First-principles data

Task: estimate the PBE result for alpha-GaPO₄ in No. 152 (+0.75% equibiaxial strain in (0001)).
Answer: lattice strain perpendicular to the (0001) planes -0.377 %

Task: estimate the r2SCAN+rVV10 result for rhombohedral Ge₂C₃ in No. 160 (-1.5% equibiaxial strain in (0001)).
Answer: lattice strain perpendicular to the (0001) planes -0.086 %

Q: What does PBE+D3(BJ) give for trigonal Hf₂ZrVSe₈ in No. 164 (+2% equibiaxial strain in (0001))?
A: The lattice strain perpendicular to the (0001) planes is -1.027 %.

Task: estimate the r2SCAN result for Y2CdP2Br2 in R3m (-1.5% biaxial strain in the (0001) plane).
Answer: lattice strain perpendicular to the (0001) planes 1.258 %

Task: estimate the PBEsol result for delta′-NbN in No. 194 (+1% equibiaxial strain in (0001)).
Answer: lattice strain perpendicular to the (0001) planes -0.541 %

Q: What does PBE+D3(BJ) give for hexagonal NbMo₃S₈ in No. 187 (-1.5% equibiaxial strain in (0001))?
A: The lattice strain perpendicular to the (0001) planes is 0.480 %.

Task: estimate the PBE+D3(BJ) result for CdCl2-type NiCl2 in R-3m (-4.5% biaxial strain in the (0001) plane).
Answer: lattice strain perpendicular to the (0001) planes 3.114 %

Q: What does PBE+D3(BJ) give for WMoS2Se2 in P-6m2 (-3% biaxial strain in the (0001) plane)?
A: The lattice strain perpendicular to the (0001) planes is 1.112 %.

Q: What does PBEsol give for trigonal Mo₂Co₂NiSi₄ in No. 156 (-1.5% equibiaxial strain in (0001))?
A: The lattice strain perpendicular to the (0001) planes is 1.374 %.

Q: What does PBEsol give for trigonal HfZrTiN₃ in No. 156 (+1% equibiaxial strain in (0001))?
A: The lattice strain perpendicular to the (0001) planes is -0.820 %.

Task: estimate the PBEsol result for rhombohedral SrMgSe₂ in No. 166 (+0.75% equibiaxial strain in (0001)).
Answer: lattice strain perpendicular to the (0001) planes -0.568 %

Task: estimate the PBEsol result for hexagonal close-packed Ni (-1.5% equibiaxial strain in (0001)).
Answer: lattice strain perpendicular to the (0001) planes 1.072 %